{"formula": "TaLaBa2O6", "sg": "R-3, rhombohedral", "xc": "rev-vdW-DF2", "remark": "doubtful: it includes the strain energy of another functional's geometry", "ΔHf [eV atom⁻¹]": -3.35}
{"formula": "Sc2MgSe4", "sg": "I-42m, tetragonal", "xc": "GAM", "ΔHf [eV atom⁻¹]": -0.99}
{"formula": "In2GaAlSb4", "sg": "P3m1", "xc": "HSE06", "ΔHf [eV atom⁻¹]": -0.22}
{"formula": "Al2Ga2AsN3", "sg": "P3m1, trigonal", "xc": "PBEsol", "ΔHf [eV atom⁻¹]": -0.73}